Computed values

Ca3Co2O6 (R-3c)
functional: PBE+U
formation energy: -2.42 eV/atom

Co3CuAl4 (P4/mmm)
functional: mBEEF
remark: doubtful: it includes the strain energy of another functional's geometry
formation energy: -0.60 eV/atom

Ir6MnTa (P4/mmm)
functional: DFT (r2SCAN)
formation energy: -0.49 eV/atom

Ag2NiCo (P-6m2)
functional: MACE-MPA-0 (machine-learned potential)
formation energy: 0.37 eV/atom

ordered Ba0.25Ca0.75S (Cmmm)
functional: PET-OMat-S (machine-learned potential)
formation energy: -2.08 eV/atom

AlCu2BSe4 (I-4)
functional: DFT (r2SCAN)
formation energy: -0.46 eV/atom

MgRu2CoC (P4/mmm)
functional: DFT (r2SCAN)
formation energy: 0.05 eV/atom

Pb4BiSbBr2 (P-1)
functional: LAK
remark: doubtful: it includes the strain energy of another functional's geometry
formation energy: -0.46 eV/atom

CoAg2Ru2 (R3m)
functional: DFT-PBEsol
formation energy: 0.26 eV/atom

Ru8Ir4AlTaTi2 (Fmm2)
functional: DFT-PBEsol
formation energy: -0.32 eV/atom

Ga2Al4P5As (Cm)
functional: DFT (r2SCAN)
formation energy: -0.65 eV/atom

BeMg2SeTe2 (Imm2)
functional: hybrid DFT (HSE06)
formation energy: -0.90 eV/atom

InAl4AsPSb3 (P1), P1 order with 60% unlike pairs
functional: MS1
formation energy: -0.33 eV/atom

Au3CoTi4 (P4/mmm)
functional: MACE-MPA-0 (machine-learned potential)
formation energy: -0.35 eV/atom

Bi2ZrSb (Cmc21)
functional: SCAN
remark: doubtful: it includes the strain energy of another functional's geometry
formation energy: -0.29 eV/atom

Al2Rh3IrW2 (Cmmm)
functional: hybrid DFT (HSE06)
remark: doubtful: it includes the strain energy of another functional's geometry
formation energy: -0.77 eV/atom

MoHf4 (R-3m)
functional: rev-vdW-DF2
remark: doubtful: it includes the strain energy of another functional's geometry
formation energy: 0.01 eV/atom

GaIr2B2 (I4/mmm)
functional: DFT-PBEsol
formation energy: -0.31 eV/atom

HfNbTi2Si4 (Pmmm)
functional: SCAN
remark: doubtful: it includes the strain energy of another functional's geometry
formation energy: -0.46 eV/atom

VHf2Si2 (P4/mbm)
functional: DFT-PBEsol
formation energy: -0.78 eV/atom

ordered Hf0.5Zr0.5VCN (C2/m)
functional: r²SCAN+D3(BJ)
remark: doubtful: it includes the strain energy of another functional's geometry
formation energy: -1.12 eV/atom

Ti3TaAl2N2 (P-3m1), P-3m1 order with 0% unlike pairs
functional: DFT-PBEsol
formation energy: -1.18 eV/atom

Zr2WTe6 (C2/m)
functional: PET-OMat-S (machine-learned potential)
remark: doubtful: it includes the strain energy of another functional's geometry
formation energy: -0.52 eV/atom

InSbSe2 (C2/m)
functional: DFT (LDA)
formation energy: -0.33 eV/atom